Calculated properties

transition state for the gas-phase protolysis reaction SiCl(CH3)2(OH) + H2O → SiCl(CH3)(OH)2 + CH4, reaction path with 2S+1 = 1 by ωB97X-D3(BJ) -> magnitude of the imaginary frequency 1183 cm-1, Si-H distance (additional bond between the two reactants) 1.79 Å, Si-H Mayer bond order (additional bond between the two reactants) 0.16, total Hirshfeld charge on the first reactant's atoms -0.01 e